| Compound | Space group | System | Theory | Remark | Result |
|---|---|---|---|---|---|
| LaOSe | Cmce | - | HSE06 | - | mean atomic volume 20.9 Å³/atom |
| Bi<sub>4</sub>GeTe<sub>7</sub> | P-3m1 | (0001) face | r2SCAN+rVV10 | - | depth of the conduction band minimum below the vacuum level in semilocal DFT 4.32 eV; VBM depth below vacuum (semi-local functional) 5.16 eV |
| Tl3InS2 | P31m | - | HSE06 | - | computed smallest valence-to-conduction band separation at the same k-point 1.01 eV; computed energy gap including spin-orbit interaction 0.67 eV |
| Mg<sub>2</sub>Sn<sub>3</sub>O<sub>8</sub> | P6<sub>3</sub>mc | (10-12) face | r2SCAN | may be polar | surface energy 1.35 J m-2 |
| Mn<sub>3</sub>Sn<sub>2</sub>Ge | P6/mmm | Be interstitial (Be<sub>i</sub>) | r2SCAN | - | single-atom beryllium binding energy in the host -1.20 eV; relaxation volume Ω<sub>rel</sub> of an interstitial beryllium atom 6.9 Å^3; total magnetic moment of the cell with one extra Be atom relative to the pristine cell 1.58 Bohr magnetons |
| CoSn<sub>2</sub> | C2/m | - | r2SCAN | - | shear modulus μ 47 GPa; modulus of elasticity 120 GPa |
| Mg2PN3 | Cmc21 | - | HSE06 | - | net magnetic moment μ 0.00 Bohr magnetons per atom |
| ordered Hf<sub>0.5</sub>Ti<sub>0.5</sub>O<sub>2</sub> | P-1 | - | r2SCAN | - | O vacancy formation energy E<sub>vac</sub> at the surface 5.94 eV |
| Zn<sub>2</sub>VO<sub>4</sub> | P4<sub>1</sub>22 | (0 0 1) face, slab: large | RPBE | - | hydrogen adsorption energy calculated with the RPBE functional -0.20 eV |
| La<sub>3</sub>CrTi<sub>3</sub>O<sub>12</sub> | Pm | neutral vacancy on the O sublattice (V<sub>O</sub>), O-rich chemical potentials | r2SCAN+U | - | E<sub>f</sub> 5.41 eV |
| Tl<sub>4</sub>V<sub>2</sub>O<sub>7</sub> | P-3m1 | - | HSE06 | without LO-TO splitting | highest Γ-point phonon frequency 920 cm-1 |
| HoTiTaO<sub>6</sub> | P2<sub>1</sub>/c | - | r2SCAN | - | formation energy -3.51 eV per atom |